Simulation summary

According to WC, As_O (site 3 of 3) in Ba2WO3F4 (space group Cc, monoclinic) (1 out of 12) has a net spin magnetisation per cell of 1 Bohr magnetons and a largest single-site spin moment (m_max) of 0.656 Bohr magnetons. According to TM, Ge substituting for Ga in AuGa2Se4 (space group P-42m) (1 in 8) (remark: doubtful: it includes the strain energy of another functional's geometry) has a substitutional energy of 0.56 eV. According to HSE06 hybrid DFT, the (110) surface of AuSn4Sb3 (space group Pmn21) (12.0 Å film) has a calculated minimum direct energy gap of 0.553 eV. At the r2SCAN+D3(BJ)-ATM+SOC level, Zn_Si in Mg3Y3PtSi2 (space group P31m, trigonal) (1 out of 12) shows a mean density of states in a window of roughly ±0.4 eV centred on EF of 0.390 states/eV per atom.